Formula & Space group & Case & Method & Remark & Result \\
\hline
magnesium titanium trioxide & R32 & - & GGA-PBEsol & doubtful & harmonic average of the effective mass of holes over crystal directions 1.610 m₀ \\
LaCO₃F & P6̄2m & +2.4% shear, axes [0001] and [112̄0] & OFR2 & - & strain-induced change in total energy 0.826 meV/atom; τ_shear 0.905 GPa \\